Calculated properties

With r²SCAN ΔSCF, we obtain for an In atom (with a share of the trapped electrons; neighbours O at 2.16, 2.17, 2.30 and 2.36 Å; nearest metal Ga at 2.66 Å; 4.73 Å from the defect) at an O vacancy holding one H (charge -1; as H on metal; the missing O was bonded to 2 In and 1 Ga; nearest metals In at 2.0 Å, Ga at 2.2 Å, In at 2.3 Å, In at 3.4 Å and Ga at 3.6 Å) in amorphous In-Ga-Zn oxide (In:Ga:Zn = 3:1:1) (remark: not checked against measurements; a learned potential made the glass; metals trap two of the electrons, and in HSE06 such forms are almost never as stable as charge +1; without the cell's charged background, about 0.2 eV higher per unit of positive charge) a core-level In 3d binding-energy shift (relative to its element's mean in the defect-free film) of -0.13 eV.
Calculations on cation-codoped polar orthorhombic HfO₂ containing Mg (3.12% of cation sites) and Mo (3.12% of cation sites) (relaxed lattice parameters and positions (zero stress), one Hf₃₀MgMoO₆₄ SQS, no configurational averaging) with r²SCAN+rVV10 yield a mean Born effective charge of Mg of 2.42 e, a mean Born effective charge of Hf of 5.22 e, a mean Born effective charge of Mo of 6.37 e and a mean Born effective charge of O of -2.58 e.